When an O atom (bonded to 4 Zn; 3.94 Å from the defect) at interstitial H (charge +1; as a hydroxyl; nearest metals Zn at 2.4 Å, Ga at 2.5 Å, In at 2.8 Å, In at 2.9 Å and Zn at 2.9 Å) in amorphous InGaZnO4 is calculated with r²SCAN (remark: not checked against measurements; a learned potential made the glass; includes a lasting rearrangement of the glass; without the cell's charged background, about 0.2 eV higher per unit of positive charge; with the core hole its sign may differ), the initial-state O 1s binding-energy shift (relative to its element's mean in the defect-free film) is -0.12 eV and the initial-state O 1s binding-energy shift (relative to the same atom without the defect) is 0.08 eV. We ran scalar-relativistic r2SCAN on the Sr–La pair (neutral atoms, isolated) (lowest electronic state found, spin-unrestricted) and found that its net number of unpaired spins (1.4 Å apart) is 5, its net number of unpaired spins (1.5 Å apart) is 5, its net number of unpaired spins (1.6 Å apart) is 3, its net number of unpaired spins (1.8 Å apart) is 3, its net number of unpaired spins (2 Å apart) is 3 and its net number of unpaired spins (2.2 Å apart) is 3. We ran ωB97M-V/C-PCM//B3LYP-D4 with no outer waters on the formation of [Sc(H3SiO4)(H2O)5]²⁺ and 2 H2O from [Sc(H2O)7]³⁺ and H3SiO4⁻ in aqueous solution (ligand, in any protonation state: silicate) (remark: the same calculation in ωB97M-V/SMD missed its lab check) and found that its log10 of the binding constant at 25 °C is 29.4. When the He–Sr pair (neutral atoms, isolated) (lowest electronic state found, relative to the separate atoms) is calculated with scalar-relativistic CCSD(T) (remark: not checked against measurements), the interaction energy (3.5 Å apart) is 0.078 eV and the interaction energy (3.75 Å apart) is 0.048 eV.